Calculated properties

amorphous SiO2 with 4.1 OH per nm², reaction [CH3O3S]* + MoO2Cl2 → Cl* + [CH3O3S]MoO2Cl at a full inhibitor layer of methanesulfonic acid (bound by MeSO3H + OH* → CH3SO3* + H2O; 3.4 per nm²), less one molecule per cell,, 1.45 nm² cell | ωB97M-V//r²SCAN+rVV10 (remark: not checked against measurements; one patch of a glass that a learned potential made; the slab has a lower form) | ETS relative to the separated reactants 0.70 eV | barrier height measured from the adsorbed state 1.44 eV | reaction energy before product desorption, relative to the separated reactants -0.53 eV | reaction energy from the separated reactants to the separated products 0.45 eV
amorphous Si3N4 with 4.3 NH2 and 4.3 NH per nm², reaction N-H* + Hf(NMe2)4 → N-Hf(NMe2)3* + HNMe2 (Hf(NMe2)4 = tetrakis(dimethylamido)hafnium) at a full inhibitor layer of hexafluoroacetylacetone (enol) (bound by Hhfac + NH2* → C5HO2F6* + NH3; 1.7 per nm²), 1.16 nm² cell | rev-vdW-DF2//r²SCAN+rVV10 (remark: not checked against measurements; its edge-sharing tetrahedra may be unusually reactive; one patch of a glass that a learned potential made; the slab has a lower form) | ETS relative to the separated reactants 1.63 eV | barrier height measured from the adsorbed state 2.20 eV | TS energy on the inhibited surface relative to that on the uninhibited surface, each at its best site 2.26 eV | reaction energy from the separated reactants to the separated products 1.79 eV
bare Mo(110) surface, reaction MoO2Cl2 → MoO2Cl* + Cl* at a full inhibitor layer of butylamine (bound by BuNH2 → C4H10N* + ½ H2; 5.9 per nm²), less one molecule per cell,, 1.54 nm² of surface per supercell | rev-vdW-DF2//r²SCAN+rVV10 (remark: not checked against measurements; from a constrained structure, not a true saddle; the inhibitors move aside, over an unknown barrier; the top may be a constrained point on the way into the layer) | ETS relative to the separated reactants 0.53 eV
amorphous Si44O66 (SiOₓ, x = 1.5), reaction Si-O + H2O → Si-OH + H-O of one molecule with one Si-O bond, lowest value found among bonds of this type | rev-vdW-DF2 on r²SCAN+rVV10 geometries (remark: barely checked against measurements; the glass is a bond-switching model; probably about 0.2 eV too low, to judge by coupled cluster on molecules) | energy of the transition state with respect to the separated reactants (free molecule and glass) 0.39 eV
bare Cu(111) surface, reaction CoCp2 → Co(C5H5)* + C5H5* (CoCp2 = bis(cyclopentadienyl)cobalt) at a full inhibitor layer of butanethiol (bound by BuSH → C4H9S* + ½ H2; 6.1 per nm²), less one molecule per cell,, 1.48 nm² of surface per supercell | r²SCAN+rVV10 (remark: not checked against measurements; a surface atom is drawn up, over an unknown barrier; from a constrained structure, not a true saddle) | ETS relative to the separated reactants 3.24 eV | barrier height measured from the adsorbed state 3.86 eV | TS energy on the inhibited surface relative to that on the uninhibited surface, each at its best site 3.09 eV
a-Al2O3 slab with 7.2 surface OH per nm², reaction O-H* + HfCl4 → O-HfCl3* + HCl at a full inhibitor layer of bis(dimethylamino)dimethylsilane (bound by SiMe2(NMe2)2 + H* → SiC4H12N* + C2H7N; 1.8 per nm²), less one molecule per cell,, 1.11 nm² of surface per supercell | HSE06-D3(BJ)//r²SCAN+rVV10 (remark: not checked against measurements; one patch of a glass that a learned potential made; the slab has a lower form) | ETS relative to the separated reactants -1.86 eV | barrier height measured from the adsorbed state 0.99 eV | TS energy on the inhibited surface relative to that on the uninhibited surface, each at its best site 0.02 eV | reaction energy before product desorption, relative to the separated reactants -1.96 eV | reaction energy from the separated reactants to the separated products -1.73 eV
bare Ru(0001), reaction Ru(tmm)(CO)3 → Ru(tmm)(CO)2* + CO* (Ru(tmm)(CO)3 = tricarbonyl(trimethylenemethane)ruthenium) at a full inhibitor layer of trimethoxy(propyl)silane (bound by Si(nPr)(OMe)3 → SiC6H15O3* + ½ H2; 1.9 per nm²), less one molecule per cell,, 1.57 nm² cell | r²SCAN+rVV10 (remark: not checked against measurements; other bonds change too) | ETS relative to the separated reactants -4.03 eV | TS energy on the inhibited surface relative to that on the uninhibited surface, each at its best site -0.09 eV | reaction energy before product desorption, relative to the separated reactants -4.15 eV
carbon-doped oxide (SiCOH) with one CH3 per Si (amorphous Si22C22O33H66 model), reaction Si-O + HBr → Si-Br + H-O of one molecule with one Si-O bond, scission of a representative 1.63 Å bond, with 3 O and 1 C around the attacked silicon and 2 Si subtending 130° at the leaving oxygen | r²SCAN+rVV10 (remark: barely checked against measurements; the glass is a bond-switching model; probably about 0.2 eV too low, to judge by coupled cluster on molecules) | energy of the transition state with respect to the separated reactants (free molecule and glass) 1.16 eV | E_act with respect to the molecule's most favorable state next to the bond 1.47 eV
TiN(100) (clean surface), reaction Ru(EtCp)2 → C14H17Ru* + H* (by C-H scission, on the surface's metal atoms; Ru(EtCp)2 = bis(ethylcyclopentadienyl)ruthenium) at a full inhibitor layer of trimethoxy(phenyl)silane (bound by SiPh(OMe)3 → SiC8H11O2* + CH3O*; 1.1 per nm²), less one molecule per cell,, 1.78 nm² of surface per supercell | r²SCAN+rVV10 (remark: not checked against measurements; from a constrained structure, not a true saddle; other bonds change too) | ETS relative to the separated reactants -0.15 eV | barrier height measured from the adsorbed state 1.11 eV | TS energy on the inhibited surface relative to that on the uninhibited surface, each at its best site -0.48 eV
otherwise hydrogen-covered (000-1) face of 4H-SiC with bilayer steps, reaction SiH2(g) → SiH2* (addition to dangling bonds; the Si atom bridges the two sites) at two neighbouring atoms of a step's edge (bare Si and bare Si), slab model with a 2.62 nm² lateral cell | HSE06-D3(BJ)//r²SCAN+rVV10 (remark: r2SCAN+rVV10 missed its lab check on barriers; a spin crossing wasn't calculated; a structure isn't fully relaxed; its electronic state is in doubt; the saddle may be that of another motion) | ETS relative to separated reactants -2.91 eV
a-HfO2 slab with 6.7 surface OH per nm², reaction [C5H9O2]* + HfCp(NMe2)3 → NMe2* + [C5H9O2]Hf(C5H5)(NMe2)2* (HfCp(NMe2)3 = (cyclopentadienyl)tris(dimethylamido)hafnium) at a full inhibitor layer of pivalic acid (bound by tBuCOOH + OH* → C5H9O2* + H2O; 3.3 per nm²), less one molecule per cell,, 1.19 nm² of surface per supercell | ωB97M-V//r²SCAN+rVV10 (remark: not checked against measurements; an unconfirmed saddle; one patch of a glass that a learned potential made) | ETS relative to the separated reactants 0.57 eV | barrier height measured from the adsorbed state 1.84 eV
bare W(110), reaction HfI4 → HfI3* + I* at a full inhibitor layer of acetic acid (bound by AcOH → C2H3O2* + ½ H2; 7.4 per nm²), less one molecule per cell,, 1.48 nm² cell | r²SCAN+rVV10 (remark: not checked against measurements; the inhibitors move aside, over an unknown barrier) | ETS relative to the separated reactants 0.96 eV | barrier height measured from the adsorbed state 1.50 eV | TS energy on the inhibited surface relative to that on the uninhibited surface, each at its best site 6.15 eV | reaction energy before product desorption, relative to the separated reactants 0.88 eV
wurtzite CoO(0001) with 5.7 bridging OH per nm² (a model of cobalt's native oxide), reaction O-H* + Mo(NMe2)4 → O-Mo(NMe2)3* + HNMe2 (Mo(NMe2)4 = tetrakis(dimethylamido)molybdenum), 1.40 nm² cell | rev-vdW-DF2//r²SCAN+rVV10 (remark: r2SCAN+rVV10 missed its lab check on barriers; a spin crossing wasn't calculated; this method nearly closes the oxide's gap) | ETS relative to the separated reactants -1.05 eV
amorphous Ta2O5 with 4.7 OH per nm², reaction [C5H13O2Si]* + Ru(tmm)(CO)3 → [C5H13O2Si]Ru(tmm)(CO)2* + CO (Ru(tmm)(CO)3 = tricarbonyl(trimethylenemethane)ruthenium) at a full inhibitor layer of trimethoxy(propyl)silane (bound by Si(nPr)(OMe)3 + H* → SiC5H13O2* + CH4O; 1.6 per nm²), less one molecule per cell,, 1.27 nm² cell | optB88-vdW//r²SCAN+rVV10 (remark: not checked against measurements; an unconfirmed saddle; one patch of a glass that a learned potential made; the slab has a lower form) | ETS relative to the separated reactants 1.13 eV | barrier height measured from the adsorbed state 1.95 eV
a-TiO2 slab with 4.1 surface OH per nm², reaction O-H* + MoCl5 → O-MoCl4* + HCl at a full inhibitor layer of acetic acid (bound by AcOH + OH* → C2H3O2* + H2O; 4.1 per nm²), less one molecule per cell,, 1.46 nm² of surface per supercell | r²SCAN+rVV10 (remark: not checked against measurements; from a constrained structure, not a true saddle; one patch of a glass that a learned potential made) | ETS relative to the separated reactants -1.03 eV | barrier height measured from the adsorbed state 0.19 eV | TS energy on the inhibited surface relative to that on the uninhibited surface, each at its best site -0.05 eV
hydrogenated amorphous silicon carbonitride (SiCN:H) with 39% H (modelled as Si36N22C28H54), reaction Si-C + H2 → Si-H + H-C of one molecule with one Si-C bond, at one 1.89 Å bond picked for a low product, with the attacked Si bonded to 1 H, 1 N and 2 C, and the leaving C to 1 H and 3 Si at angles of 90°, 110° and 146° to the bond | r²SCAN on r²SCAN+rVV10 geometries (remark: barely checked against measurements; the glass is a bond-switching model; probably about 0.2 eV too low, to judge by coupled cluster on molecules) | energy of the transition state with respect to the separated reactants (free molecule and glass) 2.30 eV | E_act with respect to the molecule's most favorable state next to the bond 2.33 eV